First-principles data

## Hf₂Fe₂In in P4/mbm, using the Ti₂Fe₂In cell parameters
AM05 results
computed band gap: 0.00 eV

## Fe6Cu3PdNi2 in P4/mmm
DFT-PBEsol results
magnetization M: 1.43 Bohr magnetons per atom